YTlGe in Cmcm; SCAN (remark: doubtful: it includes the strain energy of another functional's geometry); formation energy per atom: -0.48 eV/atom
La2RuAlO6 in P4/mmm; RPBE (remark: doubtful: it includes the strain energy of another functional's geometry); formation energy per atom: -2.48 eV/atom
NaLiTa2O6 in #155; DFT (PBEsol); formation energy per atom: -2.72 eV/atom
vanadium monosulfide (VS) in #187; DFT-LDA; formation energy per atom: -1.19 eV/atom [experimental value: VS (B8, P63/mmc): formation enthalpy -188 kJ/mol (298 K)]
YbPbS2 in #166; DFT (PBEsol) (remark: doubtful); formation energy per atom: -1.43 eV/atom
cubic double perovskite ScPb2TaO6; DFT (r2SCAN); formation energy per atom: -2.61 eV/atom
TaNb4C5 in #187; optB88-vdW (remark: doubtful: it includes the strain energy of another functional's geometry); formation energy per atom: -0.29 eV/atom
CsNiAlF6 in Imma; PBE+U; formation energy per atom: -3.26 eV/atom
PbZnSSe in #187; PET-MAD-S 1.6 (machine-learned potential) (remark: doubtful: it includes the strain energy of another functional's geometry); formation energy per atom: -0.59 eV/atom
ZrTi4V2N7 in R3m; DFT (PBEsol) (remark: doubtful: it includes the strain energy of another functional's geometry); formation energy per atom: -1.92 eV/atom
CaMgTi2P4 in #123; DFT (PBEsol) (remark: doubtful: it includes the strain energy of another functional's geometry); formation energy per atom: -0.79 eV/atom
RbLiTa2O6 in #25; DFT-LDA; formation energy per atom: -2.99 eV/atom